Formula & Space group & System & Functional & Remark & Substitution energy [eV] \\
\hline
Ta2O5 & Cmmm & Sn substituting for Ta, 1 in 8 & DFT-PBEsol & doubtful: it includes the strain energy of another functional's geometry & 6.9 \\
GaAl$_5$As$_6$ & Pmm2, orthorhombic & Si dopant on an As site (site 2 of 4), 1 in 12 & DFT-PBEsol & - & 1.8 \\
indium(III) sulfide & P6$_1$, hexagonal & Al dopant on an In site (5-fold site), 1 in 12 & DFT-r2SCAN & doubtful: it includes the strain energy of another functional's geometry & -1.1 \\
Ti$_6$CN$_5$ & P2/m, monoclinic & Mo dopant on a Ti site (site 2 of 4), 1 in 12 & DFT-PBEsol & doubtful: it includes the strain energy of another functional's geometry & 3.0 \\